Computed values

Pd$_{3}$PtCu$_{4}$ in Im$\bar{3}$m | r²SCAN+SOC (remark: doubtful: the average over energy may be far from the value at the Fermi level itself, and can even change the other way) | DOS within ~0.4 eV of E$_{F}$: 1.008 states/eV per atom
Sr$_{2}$CoPtO$_{6}$ in I4/m | PBEsol | bulk modulus B: 146 GPa
Y$_{2}$NiPd$_{7}$P$_{4}$ in C2/m, two widely spaced dopants | r2SCAN | minimum Ni–Ni separation: 4.512 Å
Fe3Co2Ni in P3m1, (11-20) surface, 3.7 Å film | HISS (remark: not the ground state) | maximum local spin moment: 3.290 Bohr magnetons